TiNiSi-type MnNiSi by r2SCAN => shear modulus 89 GPa, Young's modulus 224 GPa